Calculated properties

1. Co3Mn2Ge (space group P-3m1): WC density of states N(E) averaged over approximately E_F ± 0.2 eV 0.344 states/eV per atom, spin polarization near E_F 99.72 %, largest single-site spin moment (m_max) 2.858 Bohr magnetons
2. Sn5Se3Te2 (space group C2/m), at 1.5 GPa: PBEsol cell volume per atom 27 Å³ per atom
3. CaSnS2 (space group P4/mmm): PBEsol cell volume per atom 23 Å³ per atom
4. In3Se3S (space group R-3m): SCAN (remark: doubtful: it includes the strain energy of another functional's geometry) ΔH_f -0.6 eV atom⁻¹